When a sheet of NbW3S8 is calculated with PBE, the density of states within about 0.2 eV of the Fermi energy is 0.287 states/eV per atom.
We ran PBE on CoNiCu2 in P3m1, No. 156 (-3% biaxial strain in the (0001) plane, other dimensions held) and found that its density of states within about 0.2 eV of the Fermi energy is 0.885 states/eV per atom, its Fermi velocity averaged over the Fermi surface is 3.251 10⁵ m/s, its spin polarisation near the Fermi level is -62.77 %, its largest on-site spin moment is 1.596 Bohr magnetons, its strain energy per atom is 29.81 meV atom⁻¹ and its average of the two in-plane principal stresses (tension taken as positive) is -15.07 GPa.